DFT results

O₂Ti (anatase), -2.25% uniaxial strain along [001]; Buckingham (force field); energy relative to the unstrained cell 3.088 meV/atom; uniaxial stress, positive in tension -3.917 GPa